Calculated properties

Ga2O3 (amorphous), O atom (bonded to 3 Ga; 3.54 Å from the defect) at an O vacancy with one H 3.0 Å away (charge -1; as H on metal; the missing O was bonded to 3 Ga; the metals nearest to the vacant site are Ga at 1.5 Å, Ga at 1.8 Å, Ga at 2.3 Å, Ga at 3.2 Å and Ga at 3.5 Å)
functional: r2SCAN meta-GGA
remark: not checked against measurements; a learned potential made the glass; metals trap two of the electrons; without the cell's charged background, about 0.2 eV higher per unit of positive charge; with the core hole its sign may differ
initial-state ΔBE(O 1s) vs. the O mean in the defect-free film: 0.24 eV
initial-state O 1s core-level binding energy shift relative to the same atom in the defect-free structure: 0.23 eV

alpha-Al2O3 (space group R-3c), Ga on Al's site next to Zr on Al's site, charge 0, spin 1/2, about C1 symmetry
functional: r²SCAN on HSE06 geometries
remark: this charge is never the stable one
net spin magnetization summed over all Al sites: 0.03 electrons
net spin magnetization summed over all Ga sites: 0.00 electrons
net spin magnetization summed over all O sites: 0.27 electrons
net spin magnetization summed over all Zr sites: 0.70 electrons

a single Ir adatom at a B step (with a triangular microfacet), with Sb in every second site of its edge, of Ir(111)
functional: transition-state theory on PBEsol with r²SCAN+rVV10's prefactor
remark: the same calculation in r2SCAN+rVV10 missed its lab check on barriers; the adatom is metastable, as it's lower once it enters or rearranges the surface; the added element's arrangement is assumed
hop-over (roll-over) step-descent rate per path at 25 °C: 1.9e-07 s⁻¹

Sn–N bond breaking by HF(aq) aided by H3O⁺(aq) at an oxidized tin nitride surface (cluster model: Sn(OH)3-NHSn(OH)3), 3 further explicit waters, etchant at 1 mol/L, its parts already together, a path on which the metal first binds the new group
functional: PBE0-D3(BJ)/SMD//B3LYP-D4
remark: this method missed its lab check; the change with temperature is unreliable; the metal has fewer neighbors than in many solids, so may react far more easily than its film; the metal may hold too few waters; ωB97M-V's barriers on metals are below measured ones; forms with a further bridge, which can be much lower, were left out
log10 of the Eyring rate constant per bond (s⁻¹) at 80 °C and 1 M preassociated etchant: 1.2

bare (101) surface of anatase TiO2, Cl atom (bonded to Ti of the surface) of reacted SiH2Cl2 (split into ClH2Si (on O and Ti) and Cl (on Ti)), coverage 0.86 per nm²
functional: r²SCAN on r²SCAN+rVV10 geometries
remark: other products may be lower
atoms-in-molecules (AIM) charge on Cl in the ground state: -0.59 e
final-state partial charge on Cl from Bader analysis, including the charge of the core hole: 0.06 e
increase in the adsorbate's Bader electron population with the core hole (an overestimate of the charge transfer): 0.30

amorphous InGaZnO_x (In/Ga/Zn molar ratio 2/1/1), In atom (bonded to 5 O; 2.74 Å from the defect) at an O vacancy holding two H (charge 0; as two H on metals; the missing O was bonded to 3 In; nearest metals In at 1.9 Å, In at 2.1 Å, In at 2.3 Å, In at 3.1 Å and Ga at 3.4 Å)
functional: r2SCAN meta-GGA
remark: not checked against measurements; a learned potential made the glass; with the core hole its sign may differ
initial-state ΔBE(In 1s) vs. the In mean in the defect-free film: 0.49 eV
initial-state In 1s core-level binding energy shift relative to the same atom in the defect-free structure: 0.05 eV

hydrolysis of the Ge–O bond in the GeO2 cluster model Ge(OH)3-OGe(OH)3 by H2O in aqueous solution, 1 further explicit water, in pure water, associative path
functional: ωB97M-V/SMD//B3LYP-D4
remark: this method missed its lab check
gas-phase electronic component of the free-energy barrier at 25 °C: 12.3 kJ mol⁻¹
implicit solvation term in ΔG‡ (25 °C): 9.5 kJ mol⁻¹
ZPE part of the Gibbs barrier (25 °C): 5.3 kJ mol⁻¹
thermal enthalpy contribution to ΔG‡ at 25 °C: -6.5 kJ mol⁻¹
entropy correction (-TΔS) to the Gibbs activation energy at 25 °C: 50.8 kJ mol⁻¹

4H-SiC, Ga–B complex (Ga_Si–B_C), 4H polytype, charge -1, spin 1/2, on the hexagonal site of Si and the quasi-cubic site of C, about Cs symmetry, nucleus: Ga with 3 C at 1.98 Å and 1 B at 2.12 Å, part of the defect, 2.12 Å from the atom with the most spin
functional: HSE06 hybrid DFT
nuclear quadrupole coupling constant (NQCC) of gallium-69: 37.3 MHz
EFG asymmetry parameter η: 0.04
N↑ − N↓ in the atom's Voronoi cell: 0.150 electrons
PAW-sphere s spin population of the atom: 0.008 electrons
atomic p spin population ρ_p (PAW sphere): 0.122 electrons
d-orbital spin population in the atom's PAW sphere: 0.016 electrons

cluster of 6 Al atoms on a MoTe2 monolayer, lowest form found, unreacted with the surface
functional: rev-vdW-DF2
remark: the same calculation in r2SCAN+rVV10 missed its lab check
per-atom dissociation energy of the supported cluster into isolated adatoms: 0.90 eV
ΔE for detaching one adatom to infinite separation on the surface: 1.76 eV
E_f/atom, referenced to the bulk metal: 1.12 eV
average binding energy per atom of the supported cluster, free-atom reference (positive = bound): 2.23 eV
ΔE of fission into supported clusters of size 4 and 2: 2.17 eV
ΔE of fission into supported clusters of size 3 and 3: 2.87 eV

cubic Mo (space group Im-3m), Ti randomly substituted for Mo, 25.0 per 100 lattice sites
functional: DFT (PBEsol)
d_min(Ti–Ti): 2.69 Å
shortest Ti–Mo distance: 2.60 Å
d_min(Mo–Mo): 2.63 Å

isolated Mg adatom at the A step of stepped Os(0001) (square microfacet)
functional: DFT (PBEsol)
E(step foot) − E(terrace): -0.963 eV

product complex of the gas-phase reaction CoCp2 + C6H5OH → Co(OC6H5)Cp + CpH, doublet; second reactant: a molecular model of a phenolic hydroxyl; surface modeled: an oxidised carbon mask, or a resist
functional: ωB97X-D3(BJ)
Co-C bond length (bond that breaks during the reaction): 2.11 Å
bond order (Mayer) of the Co–C bond broken on going from reactants to products: 1.08
H-O bond length (bond that breaks during the reaction): 4.51 Å
bond order (Mayer) of the H–O bond broken on going from reactants to products: 0.00
r(Co–O) for the bond made in the reaction: 1.82 Å
Mayer bond index of the Co-O bond that the reaction creates: 0.82

monoclinic HfO2, Y–N complex (Y_Hf–N_O), charge -1, spin 1/2, on the O site with 4 Hf at a mean 2.20 Å, about C1 symmetry, nucleus: O with 3 Hf at 2.13 to 2.19 Å and 1 Y at 2.24 Å, 2.73 Å from the atom with the most spin
functional: HSE06 hybrid DFT
remark: this charge is never the stable one
isotropic hyperfine interaction with the oxygen-17 nucleus: -6.76 MHz
uniaxial hyperfine constant b of the oxygen-17 nucleus (A∥ = a + 2b): -3.88 MHz
eQV_zz/h at the ¹⁷O nucleus: 1.43 MHz
EFG asymmetry parameter η: 0.46
N↑ − N↓ in the atom's Voronoi cell: 0.021 electrons
PAW-sphere s spin population of the atom: 0.001 electrons

c-BN, Hf-for-B substitution (Hf_B), charge +1
functional: r²SCAN + T-matrix
remark: not checked against measurements; the defect's scattering is probably a little low; a charged defect's resonance can depend on the cell's size
ν_res, lowest resonant scattering frequency of phonons, sharp or broad, from phase shifts: 3.6 THz

the gas-phase oxygen transfer Rh(acac) + N2O → RhO(acac) + N2, acac: acetylacetonate
functional: ωB97X-D3(BJ)
remark: a ground state's spin is unsure
vibrational zero-point energy of the triplet transition state relative to that of the isolated reactants: -1.6 kJ mol⁻¹

bixbyite In2O3 (space group Ia-3), C-for-O substitution (C_O), net spin 1 μB at charge +3 and 0 μB at charge +2
functional: DD-r²SCAN + one-dimensional multiphonon theory with HSE06 coupling
remark: it has rearranged away from the named sites; a lower state was found; one charge is never the lowest (negative U); from an extrapolated curve; near or past the s-wave limit, so it only shows fast capture; such values missed their lab check badly, and real capture can be far faster
direct MPE electron capture cross section at 300 K (initial charge +3): 1e-12 cm²

an O vacancy with added H and OH near the interface of SiO2 on the polar faces of 4H-SiC, 0.9 Å into the amorphous SiO2 from interface 1, the Si face, (0001), of 4H-SiC against SiO2
functional: HISS
remark: one site in one model; shallow levels aren't counted; a lower structure may be missing
favored charge state with the Fermi energy at the 4H-SiC VBM: 2 e
stable charge state at the CBM of 4H-SiC: 0.00 e

excess Zn atom in non-crystalline Ta50C25N25, relaxed from the largest voids, mean over sites
functional: PBEsol on r²SCAN geometries
remark: not checked against measurements; a learned potential made the glass
solution energy with bulk zinc as the reference state: 0.73 eV

a bilayer of WSiGeN4 (N-Si-N-W-N-Ge-N from the bottom) on WSi2N4 in AbBcBbA BcCaCcB stacking, sites lettered from the bottom, anions in capitals, strained to a common lattice
functional: r²SCAN+rVV10
remark: not checked against measurements
Γ-point valence band edge referenced to the upper vacuum level: -5.532 eV
projected weight of the highest-energy valence band state on layer 1 from the bottom: 94 %
projected weight of the highest-energy valence band state on layer 2 from the bottom: 6 %
conduction band minimum at K relative to the top vacuum level: -3.657 eV
proportion of the conduction-band-edge state localised in layer 1 from the bottom: 0.00 %
proportion of the conduction-band-edge state localised in layer 2 from the bottom: 100 %

Ti(CH3)Cp2 adsorbed on N/Ti-terminated TiN(100)
functional: rev-vdW-DF2
shortest Ti–N bond length between adsorbate and surface: 2.02 Å
shortest Ti-Ti bond length at the adsorbate/surface interface: 2.83 Å
shortest C–Ti bond length between adsorbate and surface: 2.40 Å
shortest H–Ti bond length between adsorbate and surface: 2.13 Å
longest intra-adsorbate Ti-C bond length: 2.42 Å
intra-adsorbate Ti–H bond length: 1.98 Å

otherwise hydrogen-covered germanium (110) face, band of the Ge-H stretch of GeH bonded to three Ge (one mode per cell) beside the reacting site before the step SiH4(g) → SiH3* + H* (at two bonded surface atoms (bare Ge and bare Ge)), 1.4 nm² cell
functional: r²SCAN+rVV10
average length of the bonds undergoing the stretching vibration: 1.550 Å
k_∥ (Cartesian, interatomic, along the bond): 14.3 eV/Å²

gaseous NiH(dmamp), name: (1-dimethylamino-2-methyl-2-propoxo)hydridonickel
functional: G0W0@ωB97X-D3(BJ)//ωB97X-D3(BJ)
remark: not checked against measurements
BE of occupied level 25 (levels counted from the highest, degeneracies grouped): 13.8 eV
BE of occupied level 26 (levels counted from the highest, degeneracies grouped): 14.5 eV
BE of occupied level 27 (levels counted from the highest, degeneracies grouped): 14.6 eV
BE of occupied level 28 (levels counted from the highest, degeneracies grouped): 14.6 eV
BE of occupied level 29 (levels counted from the highest, degeneracies grouped): 14.7 eV
BE of occupied level 30 (levels counted from the highest, degeneracies grouped): 15.2 eV

amorphous ternary oxide containing gallium and zinc in a mole ratio of 1 to 5, O atom (neighbours Zn at 1.92 Å (which has 3 O), Zn at 1.92 Å (5 O), Zn at 1.95 Å (4 O), Zn at 1.96 Å (3 O); 2.53 Å from the defect) at an O vacancy holding one H (charge -1; as H on metal; the missing O was bonded to 4 Zn; nearest metals Zn at 1.6 Å, Zn at 1.7 Å, Zn at 1.7 Å, Zn at 2.2 Å and Zn at 3.5 Å)
functional: HSE06 ΔSCF on r²SCAN geometries
remark: not checked against measurements; a learned potential made the glass; metals trap two of the electrons, and in HSE06 such forms are almost never as stable as charge +1; without the cell's charged background, about 0.2 eV higher per unit of positive charge
O 1s core-level binding energy shift relative to the O average in the defect-free film: -0.44 eV

(-111)-oriented HfF4 surface, reaction Hf(CH3)3* + F* + CH4(g) → Hf(CH3)4* + HF(g) at a top Hf atom (originally bonded to 6 F), 1.78 nm² cell
functional: rev-vdW-DF2//r²SCAN+rVV10
remark: not checked against measurements
reaction energy of the ligand's uptake: 3.11 eV

monoclinic ZrO2 (space group P21/c), Y–Mg complex (Y_Zr–Mg_Zr), charge 0, spin 1/2, about C1 symmetry, nucleus: O with 3 Zr at 2.06 to 2.16 Å, 3.33 Å from the atom with the most spin
functional: HSE06 hybrid DFT
isotropic hyperfine interaction with the oxygen-17 nucleus: -12.9 MHz
uniaxial hyperfine constant b of the oxygen-17 nucleus (A∥ = a + 2b): -10.9 MHz
eQV_zz/h at the ¹⁷O nucleus: 0.65 MHz
EFG asymmetry parameter η: 0.75
N↑ − N↓ in the atom's Voronoi cell: 0.062 electrons
PAW-sphere s spin population of the atom: 0.002 electrons

hexagonal B2 Ti1 (space group P6/mmm), migration of the C interstitial, in the fastest direction, within the (001) plane, under 1 bar each of CH4 and H2, as if the solution stayed dilute and no compound formed
functional: RPBE + harmonic transition-state theory on rescaled r²SCAN geometries and vibrations
remark: not checked against measurements; one hop wasn't confirmed by a DFT saddle, so a barrier may be higher; reaching this path from the most stable site may cost more
log₁₀[Φ/(atoms m⁻¹ s⁻¹)] at 100 °C: -68.6
log₁₀[Φ/(atoms m⁻¹ s⁻¹)] at 400 °C: -26.0
log₁₀[Φ/(atoms m⁻¹ s⁻¹)] at 800 °C: -6.0

bare (111)B face of InAs reconstructed with 2×2 periodicity, reaction HCl(g) → Cl* + H* (dissociative adsorption) at two atoms of one trimer (bare As and bare As), 1.92 nm² cell
functional: r²SCAN+rVV10
change in activation energy on including ZPE, with the adsorbed state as the initial state: -0.03 eV
ZPE correction to the transition state energy, referenced to the separated reactants: 0.00 eV
ZPE correction to the adsorption energy of the unreacted adsorbed state: 0.03 eV
zero-point vibrational energy (ZPVE) correction to the reaction energy of the product relative to the separated reactants: 0.03 eV

cubic ordered AlSb0.125As0.875 (space group F-43m), Nb-for-Al substitution (Nb_Al), an ordered alloy, on the 16e site with 4 As neighbours at a mean 2.48 Å, in the growth that favours it most, with chemical potentials relative to the elements of -0.73 eV for Nb and -0.4 eV for Al
functional: r²SCAN with HSE06 band edges
remark: the defect may not keep this charge in a larger cell; not checked against measurements
formation energy E_f of the defect with charge -2 for a Fermi level at the top of the valence band: 6.58 eV

β-Si3N4(0001) with 6.0 NH2 and 6.0 NH per nm², band of the rock of NH2 bonded to Si (the lower in wavenumber of 2 such; 2 modes per cell) at the reacting site after the step Ru(dmbd)(CO)3 → Ru(dmbd)(CO)2* + CO (dmbd = 2,3-dimethylbutadiene), 1.5 nm² cell
functional: rev-vdW-DF2
remark: not checked against measurements; the product may have lower forms
infrared intensity per cell for polarization perpendicular to the surface: 8.8 km/mol

Si2H6 on the Si-terminated (111) facet of TiSi2 (C54 structure) after preadsorption of 10.3 CH3 per nm², 1.36 nm² cell
functional: optB88-vdW//rev-vdW-DF2
remark: the same calculation in rev-vdW-DF2 missed its lab check on clean surfaces; the surface itself rearranges; the layer rearranges into a lower form than its reference; an adsorbed state may be short-lived; the layer has a lower arrangement that the search missed; may include a further rebuilding of the surface
adsorption energy E_ads (negative = bound): -0.42 eV

Mg-doped GaAlAs2 (P-4m2, 6.25% of Al sites substituted, 6.8×10²⁰ cm⁻³), ordered alloy, periodic array of neutral dopants, at the undoped r2SCAN lattice, no spin-orbit coupling
functional: LAK on r²SCAN geometries
remark: not checked against measurements
E_V − E_F (undoped host with the same number of holes in jellium): 0.185 eV

gas-phase ligand exchange Sc(Me-amd)Cp2 + BH3 → ScHCp2 + BH2N(C(CH3)(NCH3))(CH3), Me-amd: N,N'-dimethylacetamidinate
functional: ωB97M-V//ωB97X-D3(BJ)
transmission coefficient κ (Eckart tunneling, highest TS, 100 °C): 1
transmission coefficient κ (Eckart tunneling, highest TS, 200 °C): 1
transmission coefficient κ (Eckart tunneling, highest TS, 300 °C): 1
transmission coefficient κ (Eckart tunneling, highest TS, 400 °C): 1